We ran r²SCAN on a single layer of NbOI2-type NbOCl2 (at +2% strain along the halogen-bridged axis with the other axis held, in a form with the cell's two metals shifted opposite ways, on the polar form's lattice) (remark: not checked against measurements) and found that its ΔE relative to the polar phase is 8.30 meV per 8-atom cell.

We ran r²SCAN on a one-monolayer-thick NbOI2 nanosheet adopting the NbOI2 structure type (in a form that is antipolar, with alternate rows of cells reversed, on the polar form's lattice) (remark: not checked against measurements) and found that its ΔE relative to the polar phase is 0.4 meV per 8-atom cell.